crystal, system, theory, remark, result
gaseous InCl3(CO), name: carbonyltrichloroindium, G0W0@ωB97X-D3(BJ)//ωB97X-D3(BJ), not checked against measurements, "ionisation energy of occupied level 8, counted from the highest, degenerate levels grouped 21.3 eV; ionisation energy of occupied level 9, counted from the highest, degenerate levels grouped 24.2 eV; ionisation energy of occupied level 10, counted from the highest, degenerate levels grouped 24.9 eV; ionisation energy of occupied level 11, counted from the highest, degenerate levels grouped 26.2 eV; ionisation energy of occupied level 12, counted from the highest, degenerate levels grouped 26.5 eV; ionisation energy of occupied level 13, counted from the highest, degenerate levels grouped 37.6 eV"
gaseous Al(EtCp)Me2, name: (ethylcyclopentadienyl)dimethylaluminium, G0W0@ωB97X-D3(BJ)//ωB97X-D3(BJ), not checked against measurements, "ionisation energy of occupied level 8, counted from the highest, degenerate levels grouped 13.4 eV; ionisation energy of occupied level 9, counted from the highest, degenerate levels grouped 13.5 eV; ionisation energy of occupied level 10, counted from the highest, degenerate levels grouped 13.8 eV; ionisation energy of occupied level 11, counted from the highest, degenerate levels grouped 14.5 eV; ionisation energy of occupied level 12, counted from the highest, degenerate levels grouped 14.9 eV; ionisation energy of occupied level 13, counted from the highest, degenerate levels grouped 15.5 eV"
gaseous GaOCl, name: chlorooxogallium, G0W0@ωB97X-D3(BJ)//ωB97X-D3(BJ), not checked against measurements, "ionisation energy of occupied level 8, counted from the highest, degenerate levels grouped 29.5 eV"
gaseous SbMe2(SMe), name: (methanethiolato)dimethylantimony, G0W0@ωB97X-D3(BJ)//ωB97X-D3(BJ), not checked against measurements, "ionisation energy of occupied level 8, counted from the highest, degenerate levels grouped 14.8 eV; ionisation energy of occupied level 9, counted from the highest, degenerate levels grouped 16.5 eV; ionisation energy of occupied level 10, counted from the highest, degenerate levels grouped 20.1 eV; ionisation energy of occupied level 11, counted from the highest, degenerate levels grouped 22.0 eV; ionisation energy of occupied level 12, counted from the highest, degenerate levels grouped 22.8 eV; ionisation energy of occupied level 13, counted from the highest, degenerate levels grouped 23.9 eV"